Simulation summary

compound, system, method, remark, log10 of the relative uptake rate on Cu(111) versus HfO2 at 250 °C, log10 of the relative uptake rate on Cu(111) versus HfO2 at 400 °C
clean copper (111) versus OH-terminated amorphous HfO2 (6.7 OH/nm²), "initial uptake of MoO2Cl2 after the inhibitor acetylacetone (enol) (100 Pa; a layer with a one-molecule gap in each cell wherever it stays), gas-phase precursor at a pressure of 10 Pa", transition-state theory on r²SCAN+rVV10 (no better than guessing on published processes), "this method missed its lab check on sticking probabilities; first steps on ideal surfaces, not a film's selectivity; one patch of a glass that a learned potential made; this approach missed its lab check on selectivity; uptake on Cu(111) may be too high; uptake on HfO2 is rough", 0.0, -0.2